{"formula": "silicon", "case": "substitutional sulfur impurity, charge +1, spin 1/2, about Td symmetry, nucleus: Si with 4 Si at 2.35 to 2.36 Å, 3.86 Å from the atom with the most spin, mean of 12 alike", "xc": "DD-PBE0 on HSE06 geometries", "remark": "the isotropic part lacks core polarization", "isotropic ²⁹Si hyperfine coupling a [MHz]": -3.43, "axial ²⁹Si hyperfine coupling b (A∥ = a + 2b) [MHz]": -0.43}
{"formula": "gaseous GeH2(NH2)2", "case": "name: diaminogermane", "xc": "binary-encounter-Bethe (BEB) theory on G0W0 levels//ωB97X-D3(BJ)", "remark": "not checked against measurements", "electron energy at the peak of the ionization cross section [eV]": 70}
{"formula": "Al2O3 film on the Al0.25Ga0.75N(0001) substrate", "case": "Al atom (bonded to 1 H at 1.69 Å and 4 O at 1.80 to 1.88 Å; bonded to the added H; 1.7 Å into the amorphous Al2O3 from the interface at the Ga face (0001) of Al0.25Ga0.75N) at interstitial H (charge -1; 0.3 Å into the amorphous Al2O3 from the interface at the Ga face (0001) of Al0.25Ga0.75N) in a stack", "xc": "r2SCAN ΔSCF on HSE06 geometries", "remark": "atoms' shifts narrowly missed their lab check; one small model of the interface; the glass has partly ordered; the frozen core made Al's shifts 12% off in test molecules; includes this model's interface dipole", "core-level Al 2p binding-energy shift (relative to the mean line inside the Al0.25Ga0.75N without the defect) [eV]": 0.06}
{"formula": "Zn at the fcc Cu Σ9 (114)[1-10] symmetric tilt GB", "case": "Cu substitutional site, 3.6 Å off the boundary plane, 1 solute/1.08 nm²", "xc": "r²SCAN", "remark": "this method missed its lab check", "segregation energy from a substitutional site in bulk Cu (negative if bound) [eV]": -0.02}
{"formula": "near-surface diffusion of B deeper into Al/Ru-terminated RuAl(110)", "case": "θ_B = 1.3 atoms/nm², lowest surface minimum → lowest subsurface minimum ≤ 2.15 Å deep", "xc": "r2SCAN+rVV10 on rescaled rev-vdW-DF2 geometries", "remark": "not checked against measurements; the slab may have a lower magnetic state", "overall barrier (without zero-point energy) [eV]": 0.96}
{"formula": "gaseous Ta(OH)3I2", "xc": "ωB97X-D3(BJ)", "dipole moment [D]": 1.55}
{"formula": "amorphous WSi2 with one W atom replaced by Zr", "case": "site-averaged", "xc": "RPBE on r2SCAN geometries", "remark": "not checked against measurements; a learned potential made the glass; other atoms move most in some hops; only 2 sites gave a value; sites were chosen for an easy hop of the host's atom", "barrier to hop into a neighbouring W vacancy [eV]": 0.59, "activation energy of the vacancy hop relative to W's own (barrier difference less binding) [eV]": -1.88}
{"formula": "(0001) face of beta-Si3N4 carrying 6.0 NH2 sites and 6.0 NH sites per nm²", "case": "band of the scissor of NH2 bonded to Si (3 modes per cell) at the reacting site after the step N-H* + HfBr4 → N-HfBr3* + HBr, 1.5 nm² surface cell", "xc": "r2SCAN+rVV10", "remark": "such values missed their lab check in r2SCAN+rVV10; the product may have lower forms", "harmonic wavenumber of the band's lowest mode [cm-1]": 1552, "harmonic wavenumber of the band's highest mode [cm-1]": 1581}